{"compound": "a-AlF3", "system": "reaction Al* + 3 F* + 2 NH3(g) → Al vacancy + AlF3(NH3)2(g) at a top Al atom (originally bonded to 5 F), 1.39 nm² cell", "method": "r²SCAN+rVV10", "remark": "not checked against measurements; one site of one small amorphous model", "overall reaction energy per atom removed [eV]": 1.55}